First-principles data

Within NEVPT2, Al6 O11 Sr2 (space group Pnnm) is found to have an E(⁴T_2) of Cr³⁺ of 2.24 eV and a position of the Cr³⁺ ⁴T_1(⁴F) absorption band of 3.32 eV.
Within NEVPT2, Ge1 O6 Sb1 Sc1 (space group P312) is found to have an E(⁴T_2) of Cr³⁺ of 1.47 eV and a position of the Cr³⁺ ⁴T_1(⁴F) absorption band of 2.35 eV.